* Sc2RuCo3 (R-3m): WC mean density of states in a window of roughly ±0.2 eV centred on EF 1.159 states/eV per atom, spin polarisation in the vicinity of the Fermi level -30.06 %, maximum local spin moment 0.810 μ_B
* orthorhombic Ta2WMoP4 (Pmm2): GGA-PBEsol mean density of states in a window of roughly ±0.2 eV centred on EF 0.379 states/eV per atom, modulus of rigidity (Hill average) 141.1 GPa, aggregate Young's modulus Y (VRH) 351.4 GPa, Hill-averaged Poisson ratio 0.246, polycrystalline longitudinal sound velocity 6.248 km s⁻¹, polycrystalline transverse sound velocity 3.628 km s⁻¹
* V2MoRu (P4/mmm): r²SCAN+SOC mean density of states in a window of roughly ±0.2 eV centred on EF 0.449 states/eV per atom, average Fermi velocity 4.682 10⁵ m/s
* orthorhombic CaZnGa2Si (Imm2): HSE12+SOC mean density of states in a window of roughly ±0.2 eV centred on EF 0.187 states/eV per atom
* monoclinic Ir2CoNi (C2/m): N12 mean density of states in a window of roughly ±0.2 eV centred on EF 1.488 states/eV per atom, average Fermi velocity 3.036 10⁵ m/s, spin polarisation in the vicinity of the Fermi level -11.99 %, maximum local spin moment 1.315 μ_B
* Zr3InC (Pm-3m): HSE mean density of states in a window of roughly ±0.2 eV centred on EF 0.379 states/eV per atom, modulus of rigidity (Hill average) 85.44 GPa, aggregate Young's modulus Y (VRH) 214.1 GPa, c11 286.1 GPa, c12 73.61 GPa, c44 73.83 GPa
* tetragonal TaRh2Zn (I4/mmm): WC mean density of states in a window of roughly ±0.2 eV centred on EF 0.317 states/eV per atom, average Fermi velocity 6.302 10⁵ m/s
* trigonal TiMo2Se6 (P3m1), -1.5% biaxial strain parallel to (0001): r²SCAN+D3(BJ) mean density of states in a window of roughly ±0.2 eV centred on EF 0.132 states/eV per atom, E_strain 6.214 meV per atom, mean in-plane normal stress in the tension-positive convention -3.282 GPa